First-principles data

crystal & symmetry & case & method & remark & result \\
\hline
B1 magnesium monoxide & - & point defect Nb$_{\mathrm{Mg}}$, charge state +3 & PBEsol & - & diagonal element of the isotropic on-site force-constant matrix of Nb 31.3 eV/Å² \\
outward diffusion of N at the W(110) surface & - & the most weakly bound atom of an adsorbed layer of 5.3 N atoms/nm² (3 per cell), with the others left on the surface, from its most stable site 2.15 to 4.3 Å deep to that up to 2.15 Å deep & rev-vdW-DF2 + harmonic transition-state theory & not checked against measurements & common logarithm of the first-order rate constant (s⁻¹) at 200 °C 0.2; common logarithm of the first-order rate constant (s⁻¹) at 300 °C 2.4; common logarithm of the first-order rate constant (s⁻¹) at 400 °C 4.0 \\
oxygen interstitial defect in a-In-Ga-O, In/Ga = 3/1 & - & site that at defect charge 0 hosts a peroxo group, with three O–In bonds of 2.13, 2.32 and 2.38 Å from one O and two of 2.14 and 2.15 Å from the other & DD-PBE0 & a learned potential made the glass; not checked against measurements, and a related check on crystals missed; a single hole may be bound too weakly; one site in one model; includes a lasting rearrangement of the glass & correlation energy U including structural relaxation -0.45 eV \\
TiN(100) (clean surface) & - & reaction [C4H3S]* + Ru(EtCp)2 → EtCp* + [C4H3S]Ru(EtCp)* (Ru(EtCp)2 = bis(ethylcyclopentadienyl)ruthenium) at a full inhibitor layer of thiophene (bound by thiophene → C4H3S* + ½ H2; 3.9 per nm²), less one molecule per cell,, surface cell area 1.78 nm², p = 10 Pa & transition-state theory on rev-vdW-DF2//r²SCAN+rVV10 & not checked against measurements; from a constrained structure, not a true saddle; with estimated vibrations & decadic logarithm of the rate coefficient in s⁻¹ for reaction out of the adsorbed state at 250 °C -22.2 \\
excess V atom in non-crystalline SiO$_2$ & - & net charge +1, mean of the cells & HSE06 on r²SCAN geometries & the same calculation in r2SCAN missed its lab check; a learned potential made the glass & E$_m$ (10 Å, from lowest-energy site) 0.76 eV \\
CoSi2 & Fm-3m & fluorite-type structure, in tension along [210], other stresses relaxed & r²SCAN & past the first instability in r2SCAN & volume strain ε$_V$ in tension at ε = 12.5% 4.6 %; volume strain ε$_V$ in tension at ε = 15% 5.7 %; volume strain ε$_V$ in tension at ε = 17.5% 6.7 %; volume strain ε$_V$ in tension at ε = 20% 8.0 %; volume strain ε$_V$ in tension at ε = 22.5% 9.4 %; volume strain ε$_V$ in tension at ε = 25% 10.7 % \\
α-cristobalite SiO$_2$(101) with 4.9 Q3 silanols (single Si-OH) per nm² & - & reaction Hf-O-H* + Sn(NMe2)4 → Hf-O-Sn(NMe2)3* + HNMe2 (next cycle's ligand exchange; following O-H* + HfCl4 → O-HfCl3* + HCl and then O-HfCl3* + H2O → O-HfCl2(OH)* + HCl and then O-HfCl2(OH)* + H2O → O-HfCl(OH)2* + HCl and then O-HfCl(OH)2* + H2O → O-Hf(OH)3* + HCl; the grafted Hf is bonded to one O and one OH of the surface), 1.63 nm² slab cell & r²SCAN+rVV10 & - & bond distance of the new Sn-O bond in the product state 2.04 Å \\
reaction Ru(tmm)(CO)3* → Ru(CH2C(CH)CH2)(CO)3* + H* on Ru(0001) precovered with 7.5 H per nm² & - & 1.59 nm² cell, tmm: trimethylenemethane & harmonic transition-state theory on r²SCAN+rVV10//rev-vdW-DF2 & the same calculation in rev-vdW-DF2 missed its lab check on clean surfaces' barriers; may be too fast, as any rise to the separated fragments isn't counted & log10(reaction probability per collision from the gas) at 300 °C, site blocking by the layer ignored 0.0 \\
aqueous [MoO2(C2H3O3)(OH)(H2O)] & - & octahedral, singlet, ligand bound by 1 alcohol OH and 1 carboxyl O, protonated at coordinated alcohol O; ligand, in any protonation state: glycolate & B3LYP-D4/C-PCM with 12 explicit outer waters & - & total number of HBs accepted from the outer solvating waters 5 \\
Si$_4$O$_5$N$_2$ with an amorphous structure & - & one Cl2 molecule, at one supercell's bottleneck, ringed by 8 Si, 2 N and 6 O atoms and centred 1.82 Å from the nearest atom of the empty host, with a closest Cl–O contact of 2.64 Å & r²SCAN on r²SCAN+rVV10 geometries & not checked against measurements; a learned potential made the glass; for the intact gas, which may also react with the glass & bottleneck energy of the easiest permeation path through the glass, relative to the permeant in vacuum 2.43 eV; overall diffusion barrier along the optimal minimum-energy path (MEP) through the glass, referenced to the lowest-energy site 1.88 eV \\
gas-phase reaction Hf(MeCp)2(CH3)2 + cyclo[NHSiH2NHSiH2] → Hf(cyclo[NSiH2NHSiH2])(MeCp)(CH3)2 + MeCpH & - & second reactant: a molecular model of a silazane ring of two Si; surface modeled: silicon nitride; MeCpH: 1-methylcyclopentadiene & transition-state theory with Eckart tunneling on ωB97M-V//ωB97X-D3(BJ) & not checked against measurements; a structure keeps a stray imaginary mode & log10 of the high-pressure-limit rate constant (cm³ molecule⁻¹ s⁻¹) at 100 °C -32.6; log10 of the high-pressure-limit rate constant (cm³ molecule⁻¹ s⁻¹) at 200 °C -29.1; log10 of the high-pressure-limit rate constant (cm³ molecule⁻¹ s⁻¹) at 300 °C -26.8; log10 of the high-pressure-limit rate constant (cm³ molecule⁻¹ s⁻¹) at 400 °C -25.1 \\
conversion of adsorbed MoCl$_5$ and adsorbed zinc into adsorbed MoCl$_4$ and adsorbed ZnCl on Mo(110) & - & - & RPBE//rev-vdW-DF2 & this method puts whole depositions too far uphill & reaction energy relative to isolated adsorbed species, without coadsorbate interactions -0.82 eV \\
indium gallium zinc oxide & P2/m & point defect Fe$_{\mathrm{Ga}}$, Ga and Zn ordered in rows, charge +1, spin 2, about Cs symmetry, nucleus: Ga with 5 O at 1.87 to 2.15 Å, 3.32 Å from the atom with the most spin, mean of 2 alike & HSE06 & - & atomic spin population (Voronoi partitioning) 0.005 electrons; PAW-sphere s spin population of the atom 0.002 electrons; p-projected spin magnetization within the atom's PAW sphere 0.003 electrons; atomic d spin population ρ$_d$ (PAW sphere) 0.002 electrons \\
polycrystalline CsCl-type IrAl line with an insulating liner 1 nm thick & - & trench twice as deep as wide, 295 K, diffuse walls, grain length a third of the conductor's width & r²SCAN + a Boltzmann-Landauer line model & not checked against measurements; some of the line model's inputs missed their lab checks; the functionals differ widely on the bulk resistivity; the grain boundaries' resistance may not be converged & normalized line resistance R/L for a 12 nm trench width 11900 Ω/μm \\
monoclinic ZrO2 & P21/c & Mg on Zr's site, in its lowest form at each charge & r²SCAN & not checked against measurements & (-2/0) transition level above the valence band 0.56 eV; pressure coefficient of the (0/-2) transition level relative to the valence band maximum 5 meV/GPa; d[E$_C$ − ε(0/-2)]/dP -4 meV/GPa \\
the reaction Cu(P(CH3)3)(acac)* → Cu(P(CH3)3)* + acac* on Al-terminated θ-CuAl2(001) & - & acac: acetylacetonate & harmonic transition-state theory on rev-vdW-DF2 & this method missed its lab check on barriers; the surface itself rearranges; the barrier may be too low, as DFT didn't follow the whole path & log10 of the reverse rate constant in s⁻¹ at 300 °C, per site at unit coverages 5.2 \\